Crystal	System	Theory	Remark	Smallest r(Cl–Ga) to a substrate atom [angstrom]	Longest adsorbate–surface Cl–Ga bond [angstrom]	Height above the topmost non-hydrogen atom of the adsorbate-free surface [angstrom]
bare (010) β-Ga2O3	Cl atom (bonded to 2 Ga of the surface) of the adsorbed product of the step TiCl4 → TiCl3* + Cl*, adsorbate coverage of 0.73 per nm²	r2SCAN+rVV10	the surface is metastable, as it has a lower form; the product may have lower forms	2.31	2.38	1.5